Simulation summary

With r2SCAN, we obtain for an O atom (neighbours Ga at 1.86 Å (which has 4 O), Zn at 2.03 Å (5 O), In at 2.20 Å (6 O), In at 2.31 Å (6 O); 3.73 Å from the defect) at an O vacancy holding one H (charge +1; as H on metal; the missing O was bonded to 1 In, 2 Ga and 1 Zn; nearest metals Zn at 2.0 Å, Ga at 2.2 Å, In at 2.3 Å, Zn at 3.3 Å and Ga at 3.4 Å) in amorphous form of InGaZnO4 (remark: not checked against measurements; a learned potential made the glass; includes a lasting rearrangement of the glass; without the cell's charged background, about 0.2 eV higher per unit of positive charge; with the core hole its sign may differ) a ΔE_B(O 1s, initial state) with respect to the pristine-film O average of 0.17 eV and an initial-state O 1s core-level binding energy shift relative to the same atom in the defect-free structure of -0.46 eV.